We ran DFT (PBEsol) on trigonal Na6S5O [P31m] (remark: doubtful) and found that its directional harmonic mean hole mass ⟨1/mh*⟩⁻¹ is 2.189 m_0.
We ran DFT (PBE) on trigonal LaYO3 [P3m1] (-2.25% strain applied along the [1-100] axis) (remark: doubtful) and found that its directional harmonic mean hole mass ⟨1/mh*⟩⁻¹ is 1.171 m_0.
When orthorhombic W2MoO9 [Cmmm] (+1.6% equibiaxial strain in (001), other strain components zero) is calculated with DFT (PBEsol) (remark: doubtful: the gap is so narrow that the bands may be inverted), the directional harmonic mean hole mass ⟨1/mh*⟩⁻¹ is 1.869 m_0.
When trigonal TiSiC2 [P3m1] is calculated with WC (remark: doubtful), the directional harmonic mean hole mass ⟨1/mh*⟩⁻¹ is 1.875 m_0.
When rhombohedral Li2TaAsO6 [R-3] is calculated with revTPSS, the directional harmonic mean hole mass ⟨1/mh*⟩⁻¹ is 2.093 m_0.
When tetragonal LiLaMo2O8 [I-4] is calculated with DFT (PBEsol) (remark: doubtful), the directional harmonic mean hole mass ⟨1/mh*⟩⁻¹ is 2.140 m_0.
When monoclinic ordered Si1.5Ge1.5N4 [C2] is calculated with AM05 (remark: doubtful), the directional harmonic mean hole mass ⟨1/mh*⟩⁻¹ is 1.371 m_0.
We ran PBE+D4 on orthorhombic BaBiO2Cl [Cmcm] and found that its directional harmonic mean hole mass ⟨1/mh*⟩⁻¹ is 2.551 m_0.
When orthorhombic AlTaO4 [Pbcn] (-2% strain applied along the [010] axis) is calculated with DFT (PBE), the directional harmonic mean hole mass ⟨1/mh*⟩⁻¹ is 1.488 m_0.
When aluminate sodalite Cd4Al6O12S is calculated with r2SCAN meta-GGA (remark: doubtful), the directional harmonic mean hole mass ⟨1/mh*⟩⁻¹ is 5.774 m_0.
When rhombohedral Cu3TeS3Cl [R3m] is calculated with PW91 (remark: doubtful), the directional harmonic mean hole mass ⟨1/mh*⟩⁻¹ is 0.947 m_0.
When rhombohedral ordered BiAl0.5Ga0.5O3 [R3] is calculated with DFT (PBEsol), the directional harmonic mean hole mass ⟨1/mh*⟩⁻¹ is 1.676 m_0.
We ran mBJ on rhombohedral ordered AlP0.5As0.5 [R3m] and found that its directional harmonic mean hole mass ⟨1/mh*⟩⁻¹ is 0.344 m_0.
When ZrNBr [Pmmn] (+1.6% biaxial strain in the (001) plane, other dimensions held) is calculated with r2SCAN+D3(BJ) (remark: doubtful), the directional harmonic mean hole mass ⟨1/mh*⟩⁻¹ is 0.695 m_0.
We ran DFT (PBE) on tetragonal ordered Hf0.75Zr0.25O2 [P-4m2] (-2.4% (001) biaxial strain) (remark: doubtful) and found that its directional harmonic mean hole mass ⟨1/mh*⟩⁻¹ is 1.206 m_0.
We ran r2SCAN meta-GGA on β-Sn3N4 [P6_3/m] (remark: doubtful) and found that its directional harmonic mean hole mass ⟨1/mh*⟩⁻¹ is 2.279 m_0.
We ran r2SCAN meta-GGA on cubic KTaO3 [Pm-3m] (+2.4% equibiaxial strain in (111), other strain components zero) (remark: doubtful) and found that its directional harmonic mean hole mass ⟨1/mh*⟩⁻¹ is 1.530 m_0.
We ran DFT (PBEsol) on an atomically thin sheet of MoS2 (remark: doubtful) and found that its directional harmonic mean hole mass ⟨1/mh*⟩⁻¹ is 2.944 m_0.
When monoclinic La4Y2O9 [C2/m] is calculated with DFT (PBE), the directional harmonic mean hole mass ⟨1/mh*⟩⁻¹ is 1.663 m_0.
When rhombohedral ordered Al0.5In0.5GaS3 [R3] (+1.5% strain applied along the [11-20] axis) is calculated with PBE+D3, the directional harmonic mean hole mass ⟨1/mh*⟩⁻¹ is 0.640 m_0, the strain energy is 1.310 meV per atom and the uniaxial stress (tension positive) is 1.451 GPa.
When rhombohedral BiInGa2O6 [R-3] (R-3-ordered, unlike-pair fraction 100%) is calculated with DFT (PBE), the directional harmonic mean hole mass ⟨1/mh*⟩⁻¹ is 2.146 m_0, the frequency of the highest optical mode at Γ in the computed cell is 587.6 1/cm and the total-energy difference E − E(ordered R3) is 6.478 meV per atom.
We ran DFT-LDA on monoclinic BaSnP2O8 [C2/m] (+0.8% strain applied along the [001] axis) (remark: doubtful) and found that its directional harmonic mean hole mass ⟨1/mh*⟩⁻¹ is 2.323 m_0.
When monoclinic ordered PbSe0.125Te0.875 [C2/m] is calculated with DFT-LDA (remark: doubtful), the directional harmonic mean hole mass ⟨1/mh*⟩⁻¹ is 0.075 m_0.
When monoclinic ordered Sn0.25Ge0.25Si0.5O2 [P2/m] (+0.75% (001) biaxial strain) is calculated with DFT-LDA, the directional harmonic mean hole mass ⟨1/mh*⟩⁻¹ is 1.330 m_0.
When orthorhombic ordered Ba0.5Sr0.5ZrO3 [Amm2] is calculated with r2SCAN meta-GGA (remark: doubtful), the directional harmonic mean hole mass ⟨1/mh*⟩⁻¹ is 1.303 m_0.
When tetragonal CdF2 [P4_2/mnm] (+2.4% equibiaxial strain in (001), other strain components zero) is calculated with DFT (PBEsol) (remark: doubtful), the directional harmonic mean hole mass ⟨1/mh*⟩⁻¹ is 1.488 m_0 and the strain energy is 7.165 meV per atom.
We ran DFT (PBE) on monoclinic ScBiO3 [Cm] (remark: doubtful) and found that its directional harmonic mean hole mass ⟨1/mh*⟩⁻¹ is 1.676 m_0.
We ran revPBE on InAl5P6 [Cm] and found that its directional harmonic mean hole mass ⟨1/mh*⟩⁻¹ is 0.414 m_0.
When monoclinic ZnCd2WN4 [Pc] (+1.5% equibiaxial strain in (001), other strain components zero) is calculated with GLLB-SC, the directional harmonic mean hole mass ⟨1/mh*⟩⁻¹ is 1.425 m_0.
When Mg6As2BiSb [Ama2] is calculated with r2SCAN meta-GGA, the directional harmonic mean hole mass ⟨1/mh*⟩⁻¹ is 0.274 m_0.
When trigonal ordered SnHfS3.5Se0.5 [P3m1] is calculated with PBE+D3(BJ), the directional harmonic mean hole mass ⟨1/mh*⟩⁻¹ is 0.538 m_0.
We ran DFT (PBEsol) on monoclinic ordered Sn0.125Si0.875C [Pm] and found that its directional harmonic mean hole mass ⟨1/mh*⟩⁻¹ is 0.656 m_0.